Calculated properties

Crystal & Symmetry & Case & Theory & Remark & Result \\
\hline
KMgSb & P4/nmm & -2% equibiaxial strain in (001) & LDA & doubtful & lowest optical phonon at the zone centre (negative if imaginary) 77.29 cm⁻¹ \\
hexagonal-diamond germanium & - & (10$\bar{1}$0) in-plane biaxial strain of -2.4%, no out-of-plane cell relaxation & Tersoff (force field) & - & lowest optical phonon at the zone centre (negative if imaginary) 108.9 cm⁻¹ \\
ScInN2 & R-3m & - & PBEsol & - & lowest optical phonon at the zone centre (negative if imaginary) 133.2 cm⁻¹; mean electronic relative permittivity 9.093 \\
indium(II) selenide (InSe) & - & two-dimensional crystal & PBEsol & - & lowest optical phonon at the zone centre (negative if imaginary) 36.47 cm⁻¹ \\
cubic dimagnesium stannide & - & - & CHGNet 0.3.0 (machine-learned potential) & - & lowest optical phonon at the zone centre (negative if imaginary) 157.0 cm⁻¹ \\
Mg2Zn2S3Te & P3m1 & - & PET-OMat-S (machine-learned potential) & - & lowest optical phonon at the zone centre (negative if imaginary) 37.79 cm⁻¹ \\
Si$_{3}$C & P$\bar{4}$m2 & - & PBEsol & - & lowest optical phonon at the zone centre (negative if imaginary) 178.9 cm⁻¹ \\
Au$_{2}$PbSnO$_{4}$ & P$\bar{3}$m1 & - & MACE-MPA-0 (machine-learned potential) & - & lowest optical phonon at the zone centre (negative if imaginary) 30.47 cm⁻¹ \\